First-principles data

Compound & Symmetry & System & Method & Remark & Result \\
\hline
monoclinic AlVW₂O₈(111) slab & #13 & top layer 2 O, then 2 O and 2 O & r²SCAN+U & - & occupied surface-state level above the bulk VBM 0.60 eV; average surface stress (fxx + fyy)/2 (positive in tension) 1.7 N/m \\
rhombohedral ScFe₆Ge₄(101̄1) slab & #166 & top layer half a layer of Sc, then FeGe & r2SCAN & - & surface relaxation Δz of the outer Sc atoms (relative to the slab center, outward positive) -0.26 Å \\
In0.896Ga0.104Se & P63/mmc & random alloy & r²SCAN+rVV10 & - & average In–In nearest-neighbor distance 2.78 Å; avg. NN spacing (In–Ga) 2.63 Å; avg. NN spacing (In–Se) 2.64 Å; avg. NN spacing (Ga–Se) 2.47 Å \\
chalcopyrite-type zinc silicon phosphide & - & vacancy on the Zn sublattice, under the most favorable growth conditions for the defect & r²SCAN with HSE06 band edges & - & charge-state -1 formation energy (EF at the VB maximum) 2.99 eV; charge-state -2 formation energy (EF at the VB maximum) 3.76 eV \\
KMnO4 & Pnma & (100) surface, ending in KO over O & r2SCAN & - & occupied surface-state level above the bulk VBM 0.14 eV; average surface stress (fxx + fyy)/2 (positive in tension) 0.1 N/m \\
In2TeSe4 & I4/m & N on Se's site & r²SCAN+rVV10 with HSE06 band edges & - & unpaired electron count at charge +1 0.00; unpaired electron count at charge 0 1; unpaired electron count at charge -1 0.00 \\
YNi2P2 & I4/mmm & (103) surface, ending in Ni over P & r2SCAN & - & average surface stress (fxx + fyy)/2 (positive in tension) 1.8 N/m \\
orthorhombic Ca₃MnN₃(010) slab & #63 & top layer Ca, then 2 Ca, from the bulk band edges & r2SCAN & The ionisation energy lies outside the usual range, so it may be wrong & E_vac − E_VBM 1.67 eV \\